Simulation summary

crystal  space group  functional  result
TaNb2V2  Cm  PET-MAD-S 1.6 (machine-learned potential)  shear modulus (VRH average) 29.05 GPa; E_VRH 81.62 GPa; max. Γ phonon freq. (computed cell) 209.8 cm-1; energy relative to the composition-weighted average of TaNb₄ and TaV₄ in their I4/m forms 29.39 meV/atom; Poisson's ratio (Hill) 0.405; polycrystalline longitudinal sound velocity 4.382 km s⁻¹
In3BAs3Sb  Pm  DFT-PBEsol  shear modulus (VRH average) 19.89 GPa; E_VRH 53.47 GPa; Poisson's ratio (Hill) 0.344; calculated Vickers hardness (empirical relation) 3.003 GPa; polycrystalline longitudinal sound velocity 3.833 km s⁻¹; transverse elastic wave velocity in the polycrystal 1.867 km s⁻¹
Ge₃Si₄Sn₃  R3m  PET-OMat-S (machine-learned potential)  shear modulus (VRH average) 35.27 GPa; E_VRH 87.37 GPa; single-crystal elastic constant C11 105.6 GPa; single-crystal elastic constant C12 31.59 GPa; single-crystal elastic constant C13 27.14 GPa; single-crystal elastic constant C33 118.8 GPa
AuRu₂Sc₃  P4/mmm  SevenNet-0 (machine-learned potential)  shear modulus (VRH average) 32.95 GPa; E_VRH 91.74 GPa; single-crystal elastic constant C11 199.3 GPa; single-crystal elastic constant C12 102.4 GPa; single-crystal elastic constant C13 121.1 GPa; single-crystal elastic constant C33 186.5 GPa
chalcopyrite magnesium silicon phosphide  -  DFT-PBEsol  shear modulus (VRH average) 32.04 GPa; E_VRH 84.24 GPa; single-crystal elastic constant C11 123.8 GPa; single-crystal elastic constant C12 54.75 GPa; single-crystal elastic constant C13 65.46 GPa
CaH2  Fm-3m  PET-OMAD-S (machine-learned potential)  shear modulus (VRH average) 32.98 GPa; E_VRH 79.88 GPa; single-crystal elastic constant C11 92.04 GPa; single-crystal elastic constant C12 23.09 GPa; single-crystal elastic constant C44 32.02 GPa; max. Γ phonon freq. (computed cell) 1061 cm-1
CCa₂Fe₂Ge₂  C2/m  PET-OMat-S (machine-learned potential)  shear modulus (VRH average) 48.75 GPa; E_VRH 119.6 GPa; Poisson's ratio (Hill) 0.227; polycrystalline longitudinal sound velocity 5.314 km s⁻¹; transverse elastic wave velocity in the polycrystal 3.157 km s⁻¹; θD from the mean sound velocity 405.3 K
MnCo2  Fd-3m  SevenNet-0 (machine-learned potential)  shear modulus (VRH average) 35.93 GPa; E_VRH 97.76 GPa; single-crystal elastic constant C11 145.7 GPa; single-crystal elastic constant C12 102.3 GPa; single-crystal elastic constant C44 50.35 GPa; Poisson's ratio (Hill) 0.360